{"formula": "loss of one H atom from adsorbed CH3CH2CH2CH3 to the Al/Sc-terminated Al3Sc(111) surface, leaving CH3CH2CH2CH2* and H*", "xc": "harmonic transition-state theory on RPBE//rev-vdW-DF2", "remark": "the reactant is unbound in this method, so this means little", "log10 of the forward rate constant in s⁻¹ (200 °C)": -2.6, "log10 of the forward rate constant in s⁻¹ (300 °C)": 0.0, "log10 of the forward rate constant in s⁻¹ (400 °C)": 1.8}
{"formula": "CH3CO* fragmentation step giving CH3* + CO* on an Ni(111) slab", "xc": "harmonic transition-state theory on rev-vdW-DF2", "remark": "this method missed its lab check on barriers", "log10 of the forward rate constant in s⁻¹ (200 °C)": 3.5, "log10 of the forward rate constant in s⁻¹ (300 °C)": 5.2, "log10 of the forward rate constant in s⁻¹ (400 °C)": 6.5, "log10 of the backward rate constant in s⁻¹ (300 °C, per site at unit coverages)": -1.8}
{"formula": "surface decomposition of AlH2(CH3)* to AlH(CH3)* + H* on the Al termination of θ-CuAl2(001)", "xc": "harmonic transition-state theory on rev-vdW-DF2", "remark": "this method missed its lab check on barriers", "log10 of the forward rate constant in s⁻¹ (200 °C)": 9.6, "log10 of the forward rate constant in s⁻¹ (300 °C)": 10.2, "log10 of the forward rate constant in s⁻¹ (400 °C)": 10.7, "log10 of the backward rate constant in s⁻¹ (300 °C, per site at unit coverages)": 11.7, "log10 of the reaction probability per collision from the gas (300 °C)": 0.0}
{"formula": "surface reaction between Zn(C2H5)2F* and MoO2F* giving MoO2(C2H5)F* and Zn(C2H5)F* on molybdenum (110)", "xc": "harmonic transition-state theory on r2SCAN+rVV10//rev-vdW-DF2", "remark": "the same calculation in rev-vdW-DF2 missed its lab check on barriers; a bond is so stretched that an adsorbate may be little more than its pieces; the barrier may be far too high, as the path may not begin at the reactant's lowest pose; only an estimate, as no saddle converged", "log10 of the forward rate constant in s⁻¹ (200 °C, per site at unit coverages)": -1.4, "log10 of the forward rate constant in s⁻¹ (300 °C, per site at unit coverages)": 1.1, "log10 of the forward rate constant in s⁻¹ (400 °C, per site at unit coverages)": 2.9}
{"formula": "the reaction CH3NCH2* → CH3NCH* + H* on Si-terminated TaSi2(10-12)", "xc": "harmonic transition-state theory on optB88-vdW//rev-vdW-DF2", "remark": "the same calculation in rev-vdW-DF2 missed its lab check on barriers", "log10 of the forward rate constant in s⁻¹ (200 °C)": 5.1, "log10 of the forward rate constant in s⁻¹ (300 °C)": 6.5, "log10 of the forward rate constant in s⁻¹ (400 °C)": 7.5, "log10 of the backward rate constant in s⁻¹ (300 °C, per site at unit coverages)": 6.4, "log10 of the reaction probability per collision from the gas (300 °C)": 0.0}
{"formula": "Al(CH3)3* + TiF4* -> Al(CH3)3F* + TiF3* on γ-TiAl(110) with Al termination", "xc": "harmonic transition-state theory on rev-vdW-DF2", "remark": "this method missed its lab check on barriers; a much lower path may exist; only an estimate, as no saddle converged; further bonds break past the saddle", "log10 of the forward rate constant in s⁻¹ (200 °C, per site at unit coverages)": -5.9, "log10 of the forward rate constant in s⁻¹ (300 °C, per site at unit coverages)": -2.6, "log10 of the forward rate constant in s⁻¹ (400 °C, per site at unit coverages)": -0.2, "log10 of the backward rate constant in s⁻¹ (300 °C, per site at unit coverages)": 2.5}
{"formula": "reaction Al(C2H5)2(acac)* → Al(C2H5)2* + acac* on Al-terminated RuAl(100)", "case": "acac: acetylacetonate", "xc": "harmonic transition-state theory on RPBE//rev-vdW-DF2", "remark": "only an estimate, as no saddle converged", "log10 of the forward rate constant in s⁻¹ (200 °C)": -1.9, "log10 of the forward rate constant in s⁻¹ (300 °C)": 0.9, "log10 of the forward rate constant in s⁻¹ (400 °C)": 2.9, "log10 of the backward rate constant in s⁻¹ (300 °C, per site at unit coverages)": 10.4, "log10 of the reaction probability per collision from the gas (300 °C)": -13.4}
{"formula": "decomposition of adsorbed cyclo[C(CH2CH3)(SiH2)CHCHCHCH] to adsorbed cyclo[C(CH2CH3)(SiH)CHCHCHCH] and adsorbed H on Si-terminated IrSi(011) (cell axes b < a < c)", "xc": "harmonic transition-state theory on r2SCAN+rVV10//rev-vdW-DF2", "remark": "the same calculation in rev-vdW-DF2 missed its lab check on barriers; the saddle has no imaginary mode on a rigid slab", "log10 of the forward rate constant in s⁻¹ (200 °C)": 10.1, "log10 of the forward rate constant in s⁻¹ (300 °C)": 10.6, "log10 of the forward rate constant in s⁻¹ (400 °C)": 10.9, "log10 of the backward rate constant in s⁻¹ (300 °C, per site at unit coverages)": 9.0}